## GaAlSb2 (P-4m2), -3% biaxial strain in the (001) plane
RPBE results
elastic strain energy: 14.70 meV atom⁻¹
average in-plane normal stress (+ tensile, − compressive): -2.545 GPa

## Ru₅Ni (P-6m2)
MACE-MPA-0 (machine-learned potential) results
elastic stiffness c44: 143.7 GPa
polycrystalline Poisson's ratio ν (Hill average): 0.261
polycrystalline longitudinal sound velocity: 6.793 km/s
transverse wave speed c_T in a polycrystalline solid: 3.864 km/s
Debye temperature from elastic constants: 537.4 K